Calculated properties

* Er-doped polar orthorhombic Hf₀.₅Zr₀.₅O₂ (Pca2₁) with Er on 6.25% of cation sites and charge-compensating vacancies on 1.56% of O sites, (001) film, equibiaxial strain -2%, one SQS realization, cell contents Hf₁₅Zr₁₅Er₂O₆₃: r2SCAN+rVV10 theoretical density 8.489 g cm⁻³, ω_eff of the polar phonons 320 cm⁻¹
* lanthanum-doped wurtzite Al₀.₇₅Sc₀.₂₅N (16.7% of cation sites), (0001) film, equibiaxial strain +1%, one SQS realization, cell contents Al₂₈Sc₁₂La₈N₄₈: r2SCAN+rVV10 theoretical density 4.137 g cm⁻³, effective polar phonon wavenumber perpendicular to c 479 cm⁻¹, effective polar phonon frequency parallel to c 408 cm⁻¹